First-principles data

r²SCAN predicts that interstitial Zn at the Al core of the 30° Shockley partial in AlP (F-43m) (Burgers vector 1/6⟨112⟩, line along ⟨110⟩, glide plane (111), core structure: glide set, with its core atoms paired along the line, one defect per 15.5 Å of line) (remark: not checked against measurements) has a transition level above the bulk valence band (+2/0, in the bulk) of 1.44 eV. r²SCAN predicts that V on Al's site at the threading mixed (a+c) dislocation in AlN (P63mc) (Burgers vector 1/3⟨11-23⟩, line along [0001], glide plane (1-100), lowest core structure found, one defect per 10.0 Å of line) (remark: not checked against measurements) has a transition level above the bulk valence band (+2/+1, at the core) of 1.74 eV, a transition level above the bulk valence band (+1/0, at the core) of 2.21 eV, a transition level above the bulk valence band (0/-1, at the core) of 3.00 eV, a transition level above the bulk valence band (+2/+1, in the bulk) of 1.16 eV, a transition level above the bulk valence band (+1/0, in the bulk) of 2.00 eV and a transition level above the bulk valence band (0/-1, in the bulk) of 4.18 eV. r²SCAN gives Zn-site Na at a perfect (undissociated) screw dislocation in zinc(II) selenide (ZnSe) (#216) (Burgers vector 1/2⟨110⟩, line along ⟨110⟩, lowest-energy core found, one defect per 16.0 Å of dislocation line) (remark: not checked against measurements) a transition level above the bulk valence band (+1/-1, at the core) of 0.35 eV. r²SCAN predicts that Tl substituting for Si at an undissociated 60° dislocation in elemental silicon (Si) (#227) (Burgers vector 1/2⟨110⟩, line along ⟨110⟩, glide plane (111), core structure: glide set, with a 5/7 ring and its core atoms paired along the line, one defect per 15.4 Å of line) (remark: not checked against measurements) has a transition level above the bulk valence band (0/-1, in the bulk) of 0.11 eV. HSE06 on r2SCAN geometries gives O substituting for As at the As core of a 30° Shockley partial in boron monoarsenide (BAs) (#216) (Burgers vector 1/6⟨112⟩, line along ⟨110⟩, glide plane (111), core structure: glide set, with its core atoms paired along the line, one defect per 13.5 Å of line) (remark: not checked against measurements; includes the potential of a charged line, which depends on the cell; an electronic state is unsure) a transition level above the bulk valence band (0/-1, at the core) of 0.22 eV and a transition level above the bulk valence band (-1/-2, at the core) of 1.05 eV. r²SCAN predicts that Ni on In's site at the In core of the Lomer edge dislocation in InP (F-43m) (Burgers vector 1/2⟨110⟩, line along ⟨110⟩, glide plane (001), core structure: 5/7 ring, one defect per 16.7 Å of line) (remark: not checked against measurements; the crystal between the cell's cores is strongly sheared) has a transition level above the bulk valence band (0/-1, in the bulk) of 0.40 eV.